Simulation summary

- Rh2FeU [No. 225]: r²SCAN formation energy from the elements -0.29 eV atom⁻¹
- InRu2O6 [P321]: r²SCAN formation energy from the elements -1.19 eV atom⁻¹
- Y2Ge [P-62m], no spin: r²SCAN formation energy from the elements -0.72 eV atom⁻¹
- GeSb4Se7 [P-3m1]: r2SCAN+rVV10 formation energy from the elements -0.26 eV atom⁻¹
- Ti3O3N2 [No. 63]: r²SCAN formation energy from the elements -2.62 eV atom⁻¹
- Ca4LiB3N6 [No. 229]: r²SCAN formation energy from the elements -1.34 eV atom⁻¹
- columbite-type NiV2O6 [Pbcn]: r2SCAN+U+rVV10 formation energy from the elements -2.10 eV atom⁻¹
- AlInO2 [No. 166]: r2SCAN+rVV10 formation energy from the elements -2.44 eV atom⁻¹
- MgAg2GeTe4 [No. 121]: HSE formation energy from the elements -0.37 eV atom⁻¹
- Ga16MnBi7S32 [No. 79]: r²SCAN formation energy from the elements -0.72 eV atom⁻¹
- Sc2C3N6 [No. 167]: r²SCAN formation energy from the elements -0.87 eV atom⁻¹
- NiSmSb2 [No. 129]: r²SCAN formation energy from the elements -0.80 eV atom⁻¹
- Ti5Sb3 [No. 62]: r2SCAN+rVV10 formation energy from the elements -0.58 eV atom⁻¹
- Ir2In2O7 [No. 227]: r2SCAN+rVV10 formation energy from the elements -1.37 eV atom⁻¹
- Sn2Ag2Ba [No. 139]: r²SCAN formation energy from the elements -0.43 eV atom⁻¹
- Mg4Cu8Ge4SbTe15 [No. 8]: HSEsol formation energy from the elements -0.34 eV atom⁻¹
- Ti3La4O12 [No. 148]: r2SCAN+rVV10 formation energy from the elements -3.72 eV atom⁻¹
- TiMnSm2O6 [No. 14]: r2SCAN+U+rVV10 formation energy from the elements -3.40 eV atom⁻¹
- In2Cu2TeS3 [No. 5]: HSE formation energy from the elements -0.56 eV atom⁻¹
- NbMn2S6 [No. 148]: r2SCAN+rVV10 formation energy from the elements -0.88 eV atom⁻¹
- AlCd2AgS4 [No. 31]: r2SCAN+rVV10 formation energy from the elements -0.84 eV atom⁻¹
- Sn2Ra3O7 [No. 139]: r²SCAN formation energy from the elements -2.44 eV atom⁻¹
- Zr8BN7 [Fm-3m], no spin: r²SCAN formation energy from the elements -1.80 eV atom⁻¹
- Ir5LaSi2 [No. 71]: r²SCAN formation energy from the elements -0.74 eV atom⁻¹
- Sn6CoSc2 [No. 65]: r²SCAN formation energy from the elements -0.29 eV atom⁻¹
- CuNa3Cl4 [No. 31]: r²SCAN formation energy from the elements -1.62 eV atom⁻¹
- SrCuO4 [No. 2]: r2SCAN+U+rVV10 formation energy from the elements -1.32 eV atom⁻¹
- Mn3Al9Si [P63/mmc]: r²SCAN formation energy from the elements -0.23 eV atom⁻¹
- BaHI [No. 129]: HSE formation energy from the elements -1.38 eV atom⁻¹
- V3MgO9 [No. 15]: r2SCAN+U formation energy from the elements -2.26 eV atom⁻¹
- BiDySe3 [No. 160]: r2SCAN+rVV10 formation energy from the elements -1.28 eV atom⁻¹
- ZnCd3O4 [No. 31]: r²SCAN formation energy from the elements -1.29 eV atom⁻¹